Calculated properties

At the r²SCAN+rVV10//rev-vdW-DF2 level, the reaction Cu(hfac)2* → Cu(hfac)* + hfac* on Al-terminated θ-CuAl2(001) precovered with 10.9 H per nm² (1.83 nm² cell, hfac: hexafluoroacetylacetonate) (remark: the same calculation in rev-vdW-DF2 missed its lab check on clean surfaces' barriers; the saddle has no imaginary mode on a rigid slab; the surface itself rearranges; the layer rearranges into a higher form than its reference, and a lower one may exist) shows a transition-state energy relative to the gas-phase reactant of -4.88 eV and a coverage-induced shift of the transition-state energy from its clean-surface value, both relative to the gas phase of 1.09 eV.
According to HISS + one-dimensional multiphonon theory with HSE06 coupling, Co substituting for Si in beta-SiC (spin-polarized, total moment 3 μB at charge state 0 and 4 μB at charge state -1, not the lowest-energy structure but a metastable one at charge state 0) (remark: the spin is unsure; other routes probably dominate; such values missed their lab check badly, and real capture can be far faster) has a σn (direct multiphonon, 300 K, q = 0) of 6.9e-24 cm².
At the DD-PBE0 on HSE06 geometries level, a complex of F substituting for O and a vacancy on the Mg sublattice in rock-salt MgO (charge +1, spin 1, about Cs symmetry, nucleus: Mg with 6 O at 2.00 to 2.24 Å, 4.8 Å from the atom with the most spin) (remark: HSE06, which gave the structure, may spread the hole too far; the isotropic part lacks core polarization) shows a ²⁵Mg isotropic hyperfine coupling constant of 2.77 MHz and an anisotropic ²⁵Mg hyperfine coupling constant b (A∥ = a + 2b) of -0.44 MHz.
According to detailed balance with unit sticking on optB88-vdW//rev-vdW-DF2, Cu(hfac)(vtms) adsorbed on Al/Cu-terminated η2-CuAl(001) (axes b < c < a) (hfac: hexafluoroacetylacetonate, vtms: vinyltrimethylsilane, SiC5H12) (remark: the same calculation in rev-vdW-DF2 missed its lab check on binding energies) has a log10 k_des (s⁻¹) at 200 °C of -24.0, a log10 k_des (s⁻¹) at 300 °C of -16.5 and a log10 k_des (s⁻¹) at 400 °C of -11.2.